Calculated properties

Task: estimate the PBEsol result for a neutral vacancy on the Co sublattice (site 2 of 4) in NbCo9Al2 in P4/mmm, No. 123 (cell size N_atoms = 48).
Answer: average outward displacement of the defect's nearest neighbors -0.031 angstrom and largest displacement of a host atom 0.119 angstrom

Task: estimate the HSE06 result for a neutral vacancy on the Ge sublattice (site 4 of 5) in SnGe5 in P63mc, No. 186 (cell size N_atoms = 48) (remark: doubtful).
Answer: total spin magnetic moment of the cell 0.500 Bohr magnetons and largest atomic spin magnetic moment 0.227 Bohr magnetons